Computed values

Sr2ZrPbO6 (space group P21/c), bismuth substituting for zirconium, 1/4 substitution | DFT-PBEsol (remark: doubtful: the moment doesn't fit the electron count, so bands are partly filled on this k-mesh) | computed widest gap near the Fermi level 1.242 eV | computed gap between filled and empty levels 0.000 eV
TaNb2W2Mo, slab cut parallel to the (100) plane, thickness: approx. 10 Å, indexing: ordered cell, substitution: Co for outermost Mo | DFT-HSE06 | net moment 0.14 μB/atom
TiPt3S3TeSe4 (space group Cm) | r2SCAN+D3(BJ) | density of states within about 0.4 eV of the Fermi level 0.158 states/eV per atom | energy of mixing from TiPt3S3Se5 and TiPt3S3Te5 in the Cm structure 0.489 meV/atom
T′-lanthanum cuprate, scandium substituting for copper, 1/5 substitution | DFT-r2SCAN | substitution energy -5.58 eV
SnGe3O8 (space group C2/m), iron substituting for germanium (site 2 of 2), 1/9 substitution | DFT-HSE06 | computed widest gap near the Fermi level 1.944 eV | computed gap between filled and empty levels 1.944 eV | net spin moment of the cell 4 μB | largest spin moment on one atom 3.416 μB
RhNbO4 (001) (space group P2/c), 7.7 Å thick film | DFT-r2SCAN | surface energy 1.66 J/m2
Zr2CSi (space group Pmn21), (100) surface, 9.6 Å film | DFT-PBEsol | surface energy 1.76 J/m2
In3Se2S2 (space group Imma) | PET-MAD-S 1.6 (machine-learned potential) (remark: doubtful: the cell and its end members may not have kept one structure) | energy of mixing from In3S4 and In3Se4 in the Fd-3m structure 8.287 meV/atom
Nb5B2As (space group Fmmm), neutral hydrogen interstitial defect, 32-site supercell, all Δμ = 0 relative to the elemental phases | DFT-r2SCAN | defect formation energy -0.56 eV
SrMgZnGa2 (100) (space group I-4m2), 4.4 Å thick film | r2SCAN+D3(BJ)-ATM | work function 2.93 eV
FeAl2 (space group Fd-3m), neutral iron vacancy, in the aluminum-rich limit, using a cell of 24 atoms | LAK (remark: doubtful: it includes the strain energy of another functional's geometry) | defect formation energy -1.29 eV
Mg5MnPt6 (space group Immm) | DFT-PBEsol (remark: without LO-TO splitting) | top optical phonon 342 cm-1
CsCa2O6I (space group R3) | HLE16 | mean electron mass 1.82 m_e
CsRbPdSe2 (100) (space group Imm2), 11.5 Å thick film | rev-vdW-DF2 | electron affinity 2.65 eV
Mg2ZnIn8 (space group P4/mmm), neutral Zn-on-Mg antisite, 33-atom cell | DFT-PBEsol | density of states within about 0.4 eV of the Fermi level 0.437 states/eV per atom
SrMg2PtIn (100) (space group I4mm), 13.1 Å thick film | DFT-r2SCAN | surface energy 0.83 J/m2
FeAl6Si2 (space group P-62m), (10-10) surface, 5.8 Å film | DFT-HSE06 | computed band gap 0.00 eV
Sr3YPd8 (space group Cm), neutral Sr vacancy (next to 12 Pd, 3 Sr and 1 Y), 36-atom cell, from the pure elements | PET-OMAD-S (machine-learned potential) | defect formation energy 1.40 eV
W (tungsten) (space group Pm-3n), molybdenum on a lattice site (12-fold site), 1/32 substitution | HISS | density of states within about 0.4 eV of the Fermi level 0.233 states/eV per atom
Hf6ZrTi2 (space group P6/mmm), (10-10) surface, 12.6 Å film | DFT-r2SCAN | mean distance to the nearest neighbour 2.839 Å | distance between the film's outermost nuclei 11.39 Å | shortest distance between two atoms 2.565 Å
Sr2Sc2Ag2TeSe5 (space group Cm) | DFT-r2SCAN | hole mass (harmonic mean over directions) 0.778 m_e | median energy of the optical transitions 4.630 eV | energy of mixing from SrScAgTe3 and SrScAgSe3 in the Cmcm structure -0.197 meV/atom
CuAlTe2 (copper aluminum ditelluride) (space group Pm), 2D slab, 1 ML | HISS | computed smallest direct gap 2.366 eV; vs experiment: bulk CuAlTe2 (I-42d): band gap 2.06 eV
HfPdSi (space group Pnma), W substituting for Hf, 6.25% W | vdW-DF2 | computed gap between filled and empty levels 0.000 eV
SrW2O6 (010) (space group C2/m), 13.2 Å thick film | DFT (LDA) | computed smallest direct gap 1.460 eV